Calculated properties

Within r2SCAN, Ba2SrGe2 in Immm is found to have an electronic DOS at the Fermi energy of 0.11 per eV per atom.
Within r2SCAN, Dy(SeO3)Cl in #62 is found to have a single-crystal elastic constant C44 of 20.3 GPa, a single-crystal elastic constant C55 of 39.5 GPa and a single-crystal elastic constant C66 of 6.1 GPa.
Within r2SCAN, YPdZn in #62 is found to have a single-crystal elastic constant C11 of 130 GPa, a single-crystal elastic constant C12 of 87.2 GPa, a single-crystal elastic constant C13 of 61.6 GPa, a single-crystal elastic constant C22 of 113 GPa, a single-crystal elastic constant C23 of 100 GPa and a single-crystal elastic constant C33 of 138 GPa.
RbCuTiTe2Se in #11 was studied in r²SCAN+rVV10, where its electric field gradient (EFG) Vzz at rubidium nuclei equals -3.23 ×10²¹ V/m², its quadrupole asymmetry parameter for rubidium equals 0.57, its Rb quadrupolar coupling constant CQ (absolute value) equals 10.4 MHz, its highest NQR transition frequency for Rb equals 5.49 MHz, its electric field gradient (EFG) Vzz at copper nuclei equals 0.36 ×10²¹ V/m² and its quadrupole asymmetry parameter for copper equals 0.91.